Computed values

We ran PBEsol0+SOC on Cd₂Zn₂SeTe₃ (R3m, No. 160) and found that its mean atomic volume is 29.4 Å³/atom. We ran revTPSS on SrAuCuGe₂ (I-4m2, No. 119) and found that its mean atomic volume is 19.2 Å³/atom. When Sn₃SiGe₄ (Pmm2, No. 25) (at 3 GPa) is calculated with DFT (r2SCAN), the mean atomic volume is 25.6 Å³/atom. We ran DFT (r2SCAN) on BaRu2O6 (P-31m) and found that its mean atomic volume is 14.8 Å³/atom.